Simulation summary

Formula	Symmetry	Case	Method	Result	lab value
Au₃AgSe₂	R3̄m	-	PET-MAD-S 1.6 (machine-learned potential)	formation energy 0.08 eV/atom	-
NaCuBr2	R-3m	-	PBEsol	mean atomic volume 21.8 Å^3/atom	-
SnCdFe₄Mn₂	R3̄m	-	MACE-MPA-0 (machine-learned potential)	formation energy 0.26 eV/atom	-
Sn₄Ni₃	C2/m	(100) biaxial strain, ε_∥ = -3%, ε_⊥ = 0	LDA	calculated VBM–CBM gap 0.00 eV	unstrained Sn4Ni3 (C2/m): band gap = 0 eV (metallic, no gap)
Sn2ZrTiO6	P4/mmm	-	PBEsol	mean atomic volume 12.9 Å^3/atom	-
Mg₅SSe₃Te	Imm2	-	r2SCAN+rVV10	mean atomic volume 26.6 Å^3/atom	-
Zr₃HfC₄	Pm3̄m	-	SevenNet-0 (machine-learned potential)	mean atomic volume 13.0 Å^3/atom	-
Al₂Cu₃Co₂	R3m	ε_biax = +1% in the (0001) plane	PET-OMat-S (machine-learned potential)	ΔE vs. the undeformed cell 1.832 meV atom⁻¹; mean in-plane stress σ_∥ (positive = tensile) 2.331 GPa	-